Simulation summary

Ta3V3Se4 [Amm2] | PET-OMAD-S (machine-learned potential) (remark: doubtful: it includes the strain energy of another functional's geometry) | enthalpy of mixing ΔH_mix from the I4/mmm end members Ta3Se2 and V3Se2 32.07 meV per atom